DFT results

crystal	system	theory	remark	energy relative to the wurtzite phase [meV per formula unit]
rock-salt GaN co-doped with 8.33 at.% Ca and 8.33 at.% Hf (cation basis)	stress-free, Ga₄₀Ca₄Hf₄N₄₈ SQS supercell, one configuration	DFT-PBEsol	the same calculation in r2SCAN+rVV10 missed its lab check	564.7
zinc-blende-type Al₀.₈₃Sc₀.₁₇N alloyed with Y at a cation fraction of 12.5%	stress-free, Al₃₄Sc₈Y₆N₄₈ SQS supercell, one configuration	DFT-r2SCAN	not checked against measurements	102.0
halite-type ZnO with magnesium replacing 50% of the host cations	stress-free, Zn₂₄Mg₂₄O₄₈ SQS supercell, one configuration	r²SCAN+rVV10	this method missed its lab check	-53.8
rock salt AlN with O on 12.5% of the anion sites and compensating vacancies on 4.17% of the cation sites	stress-free, Al46N42O6 cell	DFT (LDA)	the same calculation in r2SCAN+rVV10 missed its lab check	158.3
zinc-blende GaN with charge-compensating vacancies on 2.08% of the cation sublattice and 2.08% of the N sublattice	Ga₄₇N₄₇ periodic cell, no epitaxial constraint, relaxed lattice	DFT-PBEsol	not checked against measurements; a structure wasn't relaxed in its final electronic state; sensitive to the k-mesh or electronic state	17.2
layered hexagonal Ga₀.₇₅Sc₀.₂₅N doped with 12.5 cat% La, held flat	stress-free, Ga₃₀Sc₁₂La₆N₄₈ SQS supercell, one configuration	r²SCAN+rVV10	not checked against measurements	231.6
halite-type AlN with ytterbium replacing 33.3% of the host cations	stress-free, Al₃₂Yb₁₆N₄₈ SQS supercell, one configuration	r²SCAN+rVV10	this method missed its lab check	260.7
layered hexagonal ZnO doped with 4.17 cat% Cd, held flat	stress-free, Zn₄₆Cd₂O₄₈ SQS supercell, one configuration	DFT-r2SCAN	not checked against measurements	118.1
layered hexagonal GaN doped with 33.3 cat% Er, held flat	stress-free, Ga₃₂Er₁₆N₄₈ SQS supercell, one configuration	DFT-r2SCAN	not checked against measurements	258.1
rock salt GaN with Zn on 16.7% of the cation sites and Nb on 8.33% of the cation sites	stress-free, one quasi-random Ga36Zn8Nb4N48 cell	HSE06 on r²SCAN+rVV10 geometries	the same calculation in r2SCAN+rVV10 missed its lab check	743.5
zinc-blende-type GaN alloyed with Sc at a cation fraction of 33.3%	stress-free, Ga₃₂Sc₁₆N₄₈ SQS supercell, one configuration	DFT-PBEsol	not checked against measurements	28.0
zinc blende Al0.67Sc0.33N with Ti on 6.25% of the cation sites and compensating vacancies on 2.08% of the cation sites	stress-free, one quasi-random Al28Sc16Ti3N48 cell	DFT-PBEsol	not checked against measurements	123.2